Simulation summary

| Formula | System | Theory | Remark | Lower limit of log10 of the uptake rate on oxidised Co over that on HfO$_2$ at 350 °C | log10(r$_{ox}$-Co/r_HfO$_2$) upper bound (350 °C) |
|---|---|---|---|---|---|
| wurtzite CoO(0001) with 5.7 bridging OH per nm² (a model of cobalt's native oxide) versus amorphous HfO2 with 6.7 OH per nm² | initial uptake of tetrakis(dimethylamido)hafnium after the inhibitor butanethiol (100 Pa; a layer with a one-molecule gap in each cell wherever it stays), precursor at 10 Pa | transition-state theory on HSE06-D3(BJ)//r2SCAN+rVV10 (no better than guessing on published processes) | r2SCAN+rVV10 missed its lab check on sticking probabilities; first steps on ideal surfaces, not a film's selectivity; one patch of a glass that a learned potential made; the limits are for a further step that takes 1 s or no time; this approach missed its lab check on selectivity; uptake on HfO2 is rough; uptake on oxidised Co may be too low | -35.7 | -34.3 |